Simulation summary

the orthorhombic BFeIr(010) surface [Fdd2] (thickness t = 9.7 Å) was studied in HSE06, where its magnetization M equals 1.04 μ_B/atom.

Within r²SCAN, a neutral missing gold atom (VAu) (site 1 of 4) in trigonal Ag<sub>5</sub>Au<sub>4</sub>InSn<sub>2</sub> [P3m1] (48-atom supercell, elemental reference states) is found to have a formation enthalpy of 0.69 eV.

Within r²SCAN, a neutral missing titanium atom (VTi) in rhombohedral CNTiZr [R3m] (28-atom host supercell) is found to have an average nearest-neighbor outward relaxation at the defect site of 0.135 Å and a largest host-atom relaxation distance of 0.152 Å.

Within PBEsol, a beryllium dopant on a manganese site (BeMn) in cubic manganese aluminum [Pm-3m] (25% Be substitution) is found to have a cell length a of 2.890 Å, a mean dopant–neighbour distance over the 8 closest atoms of 2.503 Å and a relative change in volume per atom of -2.409 %.

Within HSE06, the tetragonal Hf<sub>2</sub>MgZr(110) surface [P4mm] (thickness t = 10.9 Å) (remark: doubtful: it includes the strain energy of another functional's geometry) is found to have an E<sub>surf</sub> of 1.62 J/m^2.

the trigonal Ag<sub>2</sub>SrTe<sub>2</sub>(10-11) surface [P-3m1] (thickness t = 3.5 Å) was studied in r²SCAN, where its electron affinity equals 2.91 eV.

Within rVV10, rhombohedral CoPt<sub>3</sub>Se<sub>8</sub> [R-3m] is found to have an electronic DOS in a window of about ±0.4 eV centered on the Fermi energy of 0.439 states/eV per atom.

Within PBEsol, B1 potassium bromide is found to have a median optical excitation energy of 8.892 eV.

Within PBEsol, the (11-20) surface of CaAg2S2 [P-3m1] (10.3 Å film) is found to have a VBM depth below vacuum of 4.73 eV.

A neutral missing niobium atom (VNb) (site 1 of 2) in trigonal C<sub>6</sub>Hf<sub>2</sub>Nb<sub>3</sub>Ta [P-3m1] (36-atom host supercell) was studied in r²SCAN, where its electronic DOS in a window of about ±0.4 eV centered on the Fermi energy equals 0.259 states/eV per atom.

Within PBEsol, the (010) surface of RaMg2S3 [Immm] (5.2 Å film) is found to have an electron affinity of 2.50 eV.

Within PBEsol, Hf7TiCo4Au4 [Cm] is found to have a ΔH<sub>f</sub> of -0.47 eV atom⁻¹.

the monoclinic AgGaTe<sub>3</sub>Zn(010) surface [Cm] (thickness t = 6.5 Å) was studied in HSE12, where its VBM depth below vacuum equals 5.80 eV.

The (100) surface of CrB-type YGe [Cmcm] (8.5 Å film) was studied in r²SCAN, where its ⟨d<sub>NN</sub>⟩ equals 2.788 Å, its slab thickness d between the centres of the outermost atoms equals 6.496 Å and its shortest interatomic distance equals 2.531 Å.

Within r2SCAN-L, a cobalt dopant on a palladium site (CoPd) in B20 AlPd (substituted fraction x = 1/16) (remark: doubtful: it includes the strain energy of another functional's geometry) is found to have a substitution energy of 1.17 eV.

orthorhombic GeOSr<sub>3</sub> [Imma] was studied in HSE06, where its calculated maximum gap around the Fermi energy equals 0.624 eV and its calculated electronic gap between occupied and empty levels equals 0.624 eV.

Within PBEsol, a (110)-oriented film of Al<sub>5</sub>Co<sub>2</sub>Ir<sub>2</sub>Ni (approximately 8 Å in thickness, {101}-oriented in the parent tetragonal frame, platinum in place of the outermost aluminum) is found to have a ⟨d<sub>NN</sub>⟩ of 2.439 Å, a distance between the outermost atomic planes of 7.380 Å and a substituent–host nearest-neighbor distance in the film of 2.420 Å.

tetragonal Ir<sub>5</sub>Pt [P4/mmm] was studied in PBEsol, where its bulk modulus B equals 367 GPa.

the tetragonal CoRhTa<sub>4</sub>(101) surface [P4/mcc] (thickness t = 3.9 Å) was studied in r²SCAN, where its ⟨d<sub>NN</sub>⟩ equals 2.411 Å, its slab thickness d between the centres of the outermost atoms equals 2.544 Å and its shortest interatomic distance equals 2.254 Å.

Nb3Te4 [P63/m] was studied in BLYP, where its electronic DOS in a window of about ±0.4 eV centered on the Fermi energy equals 0.476 states/eV per atom.

Within MACE-MPA-0 (machine-learned potential), cubic Cr<sub>12</sub>Si<sub>3</sub>Sn [Fm-3] is found to have a bulk modulus B of 222 GPa.

The neutral hydrogen interstitial (H<sub>i</sub>) in hexagonal Cr<sub>2</sub>Si<sub>3</sub>Ti<sub>3</sub> [P6<sub>3</sub>/mcm] (32-atom host supercell) was studied in mBEEF (remark: doubtful: the average over energy may be far from the value at the Fermi level itself, and can even change the other way), where its electronic DOS in a window of about ±0.4 eV centered on the Fermi energy equals 0.716 states/eV per atom.

Within HSE06, monoclinic Cd<sub>2</sub>HgS<sub>3</sub> [Cm] is found to have a calculated maximum gap around the Fermi energy of 1.606 eV and a calculated electronic gap between occupied and empty levels of 1.606 eV.

Within r2SCAN+SOC, cubic AgCaGaMg [F-43m] is found to have an electronic DOS in a window of about ±0.2 eV centered on the Fermi energy of 0.444 states/eV per atom and a Fermi velocity averaged over the Fermi surface of 7.554 10⁵ m/s.

Within PBEsol, a molybdenum dopant on a titanium site (MoTi) (site 2 of 2) in rhombohedral La<sub>4</sub>O<sub>12</sub>Ti<sub>3</sub> [R-3] (substituted fraction x = 1/6) is found to have a substitution energy of 4.41 eV.

A neutral missing antimony atom (VSb) (site 2 of 2) in orthorhombic In<sub>2</sub>PSb [Ima2] (32-atom supercell, elemental reference states) was studied in PBEsol, where its formation enthalpy equals 1.56 eV.

Within r²SCAN, monoclinic Ge<sub>4</sub>S<sub>5</sub>Sn<sub>2</sub>Te [Pm] (remark: doubtful: it includes the strain energy of another functional's geometry) is found to have a ΔE<sub>mix</sub> vs. P21/m SnGe<sub>2</sub>Te<sub>3</sub> and P21/m SnGe<sub>2</sub>S<sub>3</sub> of 23.14 meV atom⁻¹.

Within HSE06, a neutral Sb-on-In antisite (site 3 of 5) in In5GaP4Sb2 [Cm] (36-atom cell, from the pure elements) (remark: doubtful: it includes the strain energy of another functional's geometry) is found to have a formation enthalpy of 2.06 eV.

Within optPBE-vdW, tetragonal Nb<sub>2</sub>Pd<sub>9</sub>Y [I4/mmm] is found to have an electronic DOS in a window of about ±0.4 eV centered on the Fermi energy of 0.472 states/eV per atom.

Within HSE06, the monoclinic GaIn<sub>6</sub>Sn<sub>2</sub>(100) surface [C2/m] (thickness t = 18.6 Å) (remark: doubtful: it includes the strain energy of another functional's geometry) is found to have an E<sub>surf</sub> of 0.45 J/m^2.

the tetragonal Al<sub>4</sub>CuRu(100) surface [P4/nbm] (thickness t = 11.9 Å) was studied in rev-vdW-DF2, where its work function Φ equals 4.42 eV.

In experiments on CdSnO3 (R-3), the band gap is 3.07 eV (ilmenite). Within HSE06, ilmenite CdSnO3 [R-3] is found to have a calculated maximum gap around the Fermi energy of 2.792 eV and a calculated electronic gap between occupied and empty levels of 2.792 eV.